Simulation summary

Zn2InNbN4 (space group I-42m) by r2SCAN+rVV10 → density 6.25 g/cm³, energy above competing phases 10 meV/atom, cohesive energy 4.52 eV/atom
Bi2Te3 (space group Fddd), neutral Bi-site vacancy (V_{Bi}), Bi-rich by r2SCAN+rVV10 → defect formation energy 1.92 eV
NaCaO(OH) (space group Cmcm) by r2SCAN+rVV10 → computed band gap 2.74 eV
CdAlSbSe (space group R3m) by r2SCAN → electronic permittivity by r2SCAN 8.20
ZrTi2O6 (space group Cmc21) by r2SCAN → net moment 0.00 μB/atom
Ti9C6Bi2 (space group P-31m) by r2SCAN → bulk modulus 136 GPa
pyrite PtN2 by r2SCAN → net moment 0.00 μB/atom
V2MoO8 (space group P21/m) by r2SCAN+U → computed band gap 0.00 eV